DFT results

| Formula | Space group | Functional | Result |
|---|---|---|---|
| K4Y3US8 | R-3m | r²SCAN+rVV10 | m_e* in the ab plane 0.55 m₀; electron effective mass along c 0.79 m₀ |
| CsPrTiSe4 | P2_1/m, #11 | r²SCAN+rVV10 | b-axis electron effective mass 0.96 m₀; effective mass of electrons at an angle of 21° to the crystallographic a axis 4.3 m₀; electron effective mass along [101] 6.3 m₀ |
| Na3LiZr2S6 | C2/m, #12 | DFT-r2SCAN | b-axis electron effective mass 0.58 m₀; effective mass m_n* for electrons 13° away from [101] 0.66 m₀; effective mass m_n* for electrons 10° away from [10−1] 1.5 m₀ |
| Mg(H2SO4)2(HSO4)2 | P2_1/c, #14 | r²SCAN+rVV10 | b-axis electron effective mass 0.54 m₀; effective mass m_n* for electrons 10° away from [10−1] 0.55 m₀; effective mass m_n* for electrons 14° away from [101] 0.57 m₀ |
| Sr(PF6)2 | P-4m2, #115 | r²SCAN+rVV10 | m_e* in the ab plane 0.64 m₀; electron effective mass along c 0.67 m₀ |
| C14H14Cl2N4Pb | P2/c, #13 | r²SCAN+rVV10 | b-axis electron effective mass 6.5 m₀; effective mass of electrons at an angle of 11° to the crystallographic a axis 48 m₀ |
| RbCrP2Se4S3 | C2 | r²SCAN+rVV10 | b-axis electron effective mass 1.6 m₀; conduction-band effective mass at 12° from the normal to the (001) plane 5.7 m₀; effective mass of electrons at an angle of 12° to the crystallographic a axis 9.3 m₀ |
| Fr2PtH4 | I4/mmm, #139 | r²SCAN+rVV10 | m_e* in the ab plane 0.39 m₀; electron effective mass along c 1.0 m₀ |